DFT results

According to transition-state theory on r2SCAN+rVV10, tetrakis(dimethylamido)hafnium adsorbed on a full inhibitor layer of 1,2,4-triazole (bound by triazole + NH2* → C2H2N3* + NH3; 3.4 per nm²) on a-Si3N4 with 4.3 NH2/nm² and 4.3 NH/nm² (surface cell area 1.16 nm²) (remark: not checked against measurements; one patch of a glass that a learned potential made; the slab has a lower form; with estimated vibrations) has an Arrhenius desorption activation energy of the intact molecule at 250 °C of 1.12 eV, a log10 A (s⁻¹), molecular desorption, 250 °C of 23.6, a log10 of the molecular desorption rate constant in s⁻¹ at 150 °C of 10.3 and a log10 of the molecular desorption rate constant in s⁻¹ at 250 °C of 12.9.
According to B3LYP-D4/C-PCM, the intermediate in the aqueous cleavage of the Si-O bond of Si(OH)3-OZr(OH)3 (a cluster model of a silicate of Zr) by HF (3 further explicit waters, etchant at 1 mol/L, associative path; at this point: adduct) has a Si–O(leaving group) distance of 1.826 Å, a new Si–F bond length of 1.713 Å and a new bond–leaving group bond angle of 177 °.
According to DFT-r2SCAN, a regular Ge-O bond near the interface of GeO2 on Ge(001) (1.4 Å into the amorphous GeO2 from interface 1, total charge 0, reaction: Ge-O + HF → Ge-F + H-O) (remark: one path at one site in one model; may include a change elsewhere in the stack; the bonds that change differ from those named; not checked against measurements) has a final-state energy, EFS, with the bare neutral site and HF in the gas phase as the energy zero of -0.36 eV.
At the r2SCAN ΔSCF level, a P_O center in monoclinic ZnGaInO4 [P2/m, No. 10] (Ga and Zn ordered in rows, charge -1, on the O site with 1 Zn at 1.98 Å and 3 In at 2.15 to 2.17 Å, atom: O with 2 Ga at 1.95 Å and 2 Zn at 2.00 to 2.07 Å, 4.2 Å from the defect) (remark: such values missed their lab check) shows an O 1s core-level shift relative to the same site in the perfect crystal of -0.05 eV, an O 1s core-level binding energy shift relative to the average over O sites in the perfect crystal of 0.21 eV, an initial-state term of ΔEB(O 1s) (defective minus perfect crystal, same site) of 0.00 eV and a ΔEB(O 1s) due to final-state effects (vs. the same site in the pristine host) of -0.05 eV.
At the DFT-r2SCAN level, an O atom (bonded to 3 Ga; 2.59 Å from the defect) at an O vacancy (charge +2; the missing O was bonded to 3 Ga; nearest metals Ga at 2.2 Å, Ga at 2.2 Å, Ga at 2.8 Å, Ga at 3.3 Å and Zn at 3.4 Å) in gallium zinc oxide (amorphous, 2 Ga per 1 Zn) (remark: such values missed their lab check; a learned potential made the glass; includes a lasting rearrangement of the glass) shows a ¹⁷O NMR quadrupolar coupling parameter C_Q of 6.54 MHz and an electric field gradient asymmetry parameter of 0.32.
According to optB88-vdW//rev-vdW-DF2, the conversion of Al(N(CH3)2)2 and TaCl5 into Al(N(CH3)2)2Cl and TaCl4 (all adsorbed) on the aluminum-terminated (110) face of Al3Ta (remark: this method puts whole depositions too far uphill; the program warned about an electronic state) has a ΔE of reaction with adsorbates at infinite separation of -1.63 eV.
According to ωB97M-V/SMD//B3LYP-D4, Ge(SiH3)(OH)2-H + HF2⁻ (aqueous Ge-H cleavage, SiGe cluster model) (plus 3 explicit H2O, etchant conc. 1 M, proceeding associatively) (remark: this method missed its lab check; ωB97M-V's barriers for Ge and SiGe are far above those from measured etch rates) has a ΔG‡ at 25 °C (maximum rise in G from the reactants or any prior minimum) of 107.8 kJ/mol, a per-bond log10 TST rate (rate in s⁻¹) for 1 M etchant at T = 25 °C of -6.1 and a base-10 logarithm of the second-order rate constant per bond in L/(mol·s) from the Eyring equation at 25 °C and infinite dilution of -6.1.
According to HSE06 ΔSCF on r2SCAN+rVV10 geometries, a surface Hf atom (bonded to 6 O, and to O of the adsorbate; 1.1 Å below the adsorbate-free surface's top heavy atom) beside the adsorbed product of the step MoO2Cl2 → MoO2Cl* + Cl* on bare m-HfO2(-111) surface (adsorbed at a surface density of 0.76 × 10¹⁴ per cm²) (remark: its lab check passed, but had no case like this; its calibration, in a metal, may not carry over; the product may have lower forms; less sure for a transition metal in a compound) has a BE(Hf 4f7/2) relative to E_vac of the surface prior to adsorption (single-line experimental calibration) of 21.43 eV.